Computed values

According to r2SCAN+U shifted to the HSE06 gap, BaCr<sub>2</sub>(P<sub>2</sub>O<sub>7</sub>)<sub>2</sub> (space group P-1) has a refractive index at long wavelengths of 1.67, an electronic permittivity of 2.79, a refractive index at 589 nm of 1.69, a birefringence at long wavelengths of 0.032, a birefringence at 589 nm of 0.035 and a Abbe number of 54.
At the r2SCAN+rVV10 shifted to the HSE06 gap level, AgNpBr<sub>6</sub> (space group C2/m) shows a refractive index at long wavelengths of 2.46, an electronic permittivity of 6.07, a refractive index at 589 nm of 2.03, a birefringence at long wavelengths of 0.585, a birefringence at 589 nm of 0.548 and an onset of direct absorption at 1 per μm of 1.21 eV.
At the r2SCAN shifted to the HSE06 gap level, LiIO4 (space group P21/c) shows a refractive index at long wavelengths of 1.77, an electronic permittivity of 3.13, a refractive index at 589 nm of 1.81, a birefringence at long wavelengths of 0.015, a birefringence at 589 nm of 0.019 and a Abbe number of 28.
At the r2SCAN+rVV10 shifted to the HSE06 gap level, C<sub>14</sub>H<sub>26</sub>Cu<sub>2</sub>N<sub>4</sub>O<sub>10</sub> (space group P-1) shows a refractive index at long wavelengths of 1.63, an electronic permittivity of 2.64, a refractive index at 589 nm of 1.65, a birefringence at long wavelengths of 0.152, a birefringence at 589 nm of 0.167 and a Abbe number of 39.
At the r2SCAN shifted to the HSE06 gap level, Rb<sub>2</sub>Cd<sub>2</sub>PoO<sub>6</sub> (space group C2/m) shows a refractive index at long wavelengths of 1.89, an electronic permittivity of 3.58, a refractive index at 589 nm of 1.96, a birefringence at long wavelengths of 0.081, a birefringence at 589 nm of 0.092 and an onset of direct absorption at 1 per μm of 3.09 eV.
According to r2SCAN shifted to the HSE06 gap, Li<sub>2</sub>PbUSe<sub>4</sub> (space group P2/m) has a refractive index at long wavelengths of 2.67, an electronic permittivity of 7.11, a refractive index at 589 nm of 2.95, a birefringence at long wavelengths of 0.192, a birefringence at 589 nm of 0.451 and an onset of direct absorption at 1 per μm of 1.96 eV.
At the r2SCAN+rVV10 shifted to the HSE06 gap level, Cs<sub>2</sub>CaTe<sub>2</sub> (space group Ibam) shows a refractive index at long wavelengths of 1.99, an electronic permittivity of 3.95, a refractive index at 589 nm of 2.10, a birefringence at long wavelengths of 0.032, a birefringence at 589 nm of 0.047 and a Abbe number of 12.
According to r2SCAN shifted to the HSE06 gap, YZnB<sub>5</sub>O<sub>10</sub> (space group P2<sub>1</sub>/c) has a refractive index at long wavelengths of 1.73, an electronic permittivity of 3.00, a refractive index at 589 nm of 1.75, a birefringence at long wavelengths of 0.032, a birefringence at 589 nm of 0.033 and a Abbe number of 78.